Q: What does rev-vdW-DF2 give for cyclo[C(CH(CH2)(CH3))CHCHC(CH3)CHCH]/Ru(10-15) adsorption system?
A: The d_min(C–Ru), adsorbate C to surface Ru is 2.10 Å and the longest intra-adsorbate C-C bond length is 1.54 Å.